Task: estimate the binary-encounter-Bethe (BEB) theory on Hartree-Fock orbitals with an ωB97M-V threshold result for gaseous TeOBr2 (name: dibromooxotellurium) (remark: not checked against measurements).
Answer: total cross section for ionization by electron impact at 12 eV 0.282 Å², total cross section for ionization by electron impact at 15 eV 1.94 Å², total cross section for ionization by electron impact at 20 eV 5.10 Å², total cross section for ionization by electron impact at 30 eV 9.08 Å², total cross section for ionization by electron impact at 50 eV 12.2 Å² and total cross section for ionization by electron impact at 70 eV 12.7 Å²